Simulation summary

Task: estimate the HSE06 result for GaAcO3 (Pm-3m).
Answer: calculated E_gap 4.9 eV